DFT results

[r²SCAN+rVV10] 2H-MoSe2 [P63/mmc], interstitial Cr: Bader charge of the Cr atom (defect charge +2) = 1.18 e, Bader charge of the Cr atom (defect charge +1) = 1.01 e
[DFT-r2SCAN] α-AlF3 [R-3c, No. 167], Cr at an interstitial site (remark: the guest may have taken a host atom's site; may be far off, from a poor partition): Bader charge of the Cr atom (defect charge -1) = 0.59 e